First-principles data

r²SCAN-D4//ωB97X-D3(BJ) gives gaseous CrF5⁺ (singlet, in loosely held pieces, cation of: chromium pentafluoride) (remark: a ground state's spin is unsure) a ΔE_elec(triplet − singlet) of 0.00 eV. harmonic transition-state theory on RPBE//rev-vdW-DF2 gives the surface step CH3C(O)CH2O* + O* → CH2C(O)CH2O* + OH* on the (111) face of copper a log10 of the forward rate constant in s⁻¹ at 200 °C, per site at unit coverages of 6.7, a log10 of the forward rate constant in s⁻¹ at 300 °C, per site at unit coverages of 7.5, a log10 of the forward rate constant in s⁻¹ at 400 °C, per site at unit coverages of 8.1 and a log10 of the reverse rate constant in s⁻¹ at 300 °C, per site at unit coverages of 11.6. rev-vdW-DF2 predicts that MoOI2* → MoI2* + O* on the Si-terminated tetragonal MoSi2(112) surface (remark: this method missed its lab check) has a forward activation barrier from the adsorbed reactant of 0.33 eV. optB88-vdW//rev-vdW-DF2 predicts that the reaction MoCpN(CO)* → MoCp(CO)* + N* on Mo(110) (remark: the same calculation in rev-vdW-DF2 missed its lab check) has a forward activation barrier from the adsorbed reactant of 0.82 eV. RPBE at r²SCAN's lattice predicts that a H–Sc defect pair (H_i–Sc_Al) in AlN (charge +1, Cs symmetry, local vibrational mode: the highest of 3, mainly a stretch of N-H) has an ω_harm of 3163 cm^-1. transition-state theory on r²SCAN+rVV10 predicts that the reaction Si-H + HCl → Si-Cl + H2 of one molecule with one Si-H bond in a-SiC:H (42 at.% H, Si40C44H60) (one bond (1.48 Å) selected as representative, nearest neighbors of the attacked Si: H 1.48 Å, C 1.92 Å, C 1.93 Å, C 2.03 Å, leaving H bonded to 1 Si) (remark: not checked against measurements; the glass is a bond-switching model; no tunnelling or back reaction) has a log₁₀ A (pre-exponential factor A in s⁻¹, with zero-point correction, 25 °C) of 13.6, a log10 of the rate constant in s⁻¹ from the pre-reaction complex at 400 °C of 2.1, a log10(r/s⁻¹) for the per-bond rate r at 400 °C and an equilibrium gas pressure of 1 bar of -7.5, a log₁₀ A (pre-exponential factor A in s⁻¹, with zero-point correction, 400 °C) of 13.4, a log10 of the rate constant in s⁻¹ from the pre-reaction complex at 900 °C of 7.0 and a log10(r/s⁻¹) for the per-bond rate r at 900 °C and an equilibrium gas pressure of 1 bar of -1.6. r²SCAN+rVV10 on rev-vdW-DF2 geometries gives an ordered monolayer of the phosphonic acid C18H39O3P (R-PO(OH)2 → RPO3* + H2, R = octadecyl) on uncoated TiN(100) substrate (Γ = 3.74 molecules nm⁻², 1/cell) (remark: this kind of calculation missed its lab check; such changes were mostly too negative) a coating-induced work function change of 0.83 eV. r²SCAN-D4/SMD//B3LYP-D4 gives the aqueous oxidation of the Si-Si bond of Si(SiH3)(NH2)(OH)-SiH3 (a cluster model of silicon with nitrogen) by HO2⁻ (3 further explicit waters, etchant at 1 mol/L, multistep oxidation) (remark: this method missed its lab check; the change with temperature is unreliable) a log10 of the per-bond transition state theory rate in s⁻¹ at 80 °C in 1 M etchant of 8.0. PBEsol ΔSCF on r²SCAN geometries gives a missing Cu atom in cuprite Cu2O (charge -1, atom: O with 3 Cu at 1.81 to 1.82 Å, 1.6 Å from the defect) (remark: such values missed their lab check) an O 1s core-level shift relative to the perfect crystal of -1.76 eV. TASK on r²SCAN geometries predicts that GaAs (F-43m) with Zn replacing 3.7% of the Ga atoms (8.1×10²⁰ cm⁻³) (neutral dopants in a periodic supercell, undoped r2SCAN lattice parameters, without SOC) (remark: not checked against measurements) has a p/NA of 1. r²SCAN on r²SCAN+rVV10 geometries predicts that a surface Si atom (bonded to 3 Si, and to N of the adsorbate; 0.4 Å below the adsorbate-free surface's top heavy atom) beside reacted SiH(NMe2)3 (split into C4H13N2Si (on Si) and C2H6N (on Si)) on bare Si(100), with buckled dimers (p(2×2)) (coverage 0.85 per nm²) (remark: other products may be lower) has a ground-state Bader charge of Si of 0.36 e and a Bader atomic charge q(Si) in the core-hole final state, hole charge counted of -0.52 e. B2GP-PLYP-D3(BJ)//ωB97X-D3(BJ) gives the gas-phase ion-pair formation e⁻ + HfMeF2 → HfF2⁺ + CH3⁻ + e⁻ (remark: not checked against measurements) an Eth (thermochemical, 0 K) of 10.71 eV. optB88-vdW//rev-vdW-DF2 gives an adlayer of HfCp on Hf/N-terminated HfN(100) (1.03 nm² cell) (remark: not checked against measurements) an average formation energy per adsorbate at a coverage of 1.0 nm⁻², relative to bulk Hf and gas-phase CH4 and H2 of 5.06 eV and an average formation energy per adsorbate at a coverage of 3.9 nm⁻², relative to bulk Hf and gas-phase CH4 and H2 of 3.89 eV. r2SCAN gives a Zn atom (bonded to 4 O at 1.98 to 2.08 Å) in non-crystalline In–Ga–Zn oxide with [In]:[Ga]:[Zn] = 1:1:4 (defect-free, melt-quenched sample 1) (remark: such values missed their lab check; a learned potential made the glass) a ⁶⁷Zn NMR quadrupolar coupling parameter C_Q of 36.1 MHz and a quadrupolar asymmetry parameter ηQ of 0.15. r2SCAN predicts that a self-supporting film (orientation (001), thickness 1.7 nm) of TiSi2 (Fddd, #70) (short axis a, long axis c, 8 layers of atoms, ordered O adsorption on the top surface only, areal density 5.1 at./nm², temperature 300 K, transport direction [100]) (remark: not checked against measurements) has a width-normalized ballistic conductance of 10.9 G₀/nm, a G_ballistic/A of 0.496 ×10¹⁵ S/m², a ballistic conductance per unit area normalised by its bulk value of 0.741, a (σ/τ)/(σ/τ)_bulk at equal constant τ of 0.511 and a ballistic conductance ratio G/G_clean (same crystallographic direction) of 0.953. transition-state theory on r²SCAN+rVV10 predicts that the reaction Si-CH3 + HBr → Si-Br + CH4 of one molecule with one Si-CH3 bond in methylated silica glass (SiCOH) with three Si atoms for every two methyl groups (simulation cell Si27C18O45H54) (single typical site: bond length 1.83 Å, Si under attack with 3 O and 1 C neighbors, departing C with 3 H and 1 Si neighbors and angles to the bond of 109°, 110° and 113°) (remark: not checked against measurements; the glass is a bond-switching model; other bonds change too; may be several orders of magnitude too high; no tunnelling or back reaction) has a log10 of the rate constant in s⁻¹ from the pre-reaction complex at 25 °C of -21.8 and a log10(r/s⁻¹) for the per-bond rate r at 25 °C and an equilibrium gas pressure of 1 bar of -22.6.